First-principles data

amorphous-phase InGaZnO4, O atom (bonded to 1 In, 1 Ga and 2 Zn; 3.15 Å from the defect) at an O vacancy holding two H (charge 0; as two H on metals; the missing O was bonded to 1 Ga and 2 Zn; nearest metals Zn at 1.5 Å, Zn at 2.7 Å, Zn at 2.8 Å, Zn at 3.5 Å and Ga at 3.5 Å) by r²SCAN (remark: not checked against measurements; a learned potential made the glass; the structure isn't a minimum in HSE06; includes a lasting rearrangement of the glass; with the core hole its sign may differ) -> O 1s BE shift (initial state only) vs. mean O BE of the defect-free film -0.14 eV, initial-state contribution to the O 1s binding energy shift, referenced to the same atom with no defect present -0.36 eV